Formula  Symmetry  System  Functional  max. power factor/τ (T = 300 K) [×10¹⁰ W/(m K² s)]  max. power factor/τ (T = 600 K) [×10¹⁰ W/(m K² s)]  max. power factor/τ (T = 900 K) [×10¹⁰ W/(m K² s)]
NaCsS  No. 129  free carriers (electrons)  HSE06 with spin–orbit coupling  6.8  19  31